Calculated properties

Formula; Case; Functional; Remark; Result
one Nb atom replacing one Si atom 1.5 Å under the Si-terminated (011) face of IrSi; axes b < a < c; rev-vdW-DF2; a whole plane shifted sideways, so it may depend on the slab's size; "height of Nb relative to the top atomic plane of the clean surface -1.63 Å; shift of Nb from its lattice site 0.51 Å; d_min(Nb–Ir) 2.50 Å; d_min(Nb–Si) 2.77 Å; atoms-in-molecules (AIM) charge of niobium 1.44 e; maximum relaxation distance of any host atom 0.56 Å"
Nb_Ti defect at a depth of 1.0 Å in Si-terminated C49-TiSi2(021); axes a < c < b; rev-vdW-DF2; the real surface would probably be partly covered by its own adatoms; "height of Nb relative to the top atomic plane of the clean surface -1.10 Å; shift of Nb from its lattice site 0.06 Å; d_min(Nb–Si) 2.59 Å; d_min(Nb–Ti) 3.23 Å; atoms-in-molecules (AIM) charge of niobium 0.85 e; maximum relaxation distance of any host atom 0.03 Å"